Computed values

Task: estimate the DFT (r2SCAN) result for a Pt-on-C substitution in beta-SiC (q = +1, 1 unpaired spin).
Answer: separation between the platinum atom and each of its 3 nearest silicon atoms 2.24 Å, force constant k of the Pt–Si stretch (3 nearest Si atoms) 14.5 eV/Å², distance between Pt and its 4th closest Si neighbour 2.28 Å and k$_{stretch}$(Pt–Si) for the 4th nearest Si 12.8 eV/Å²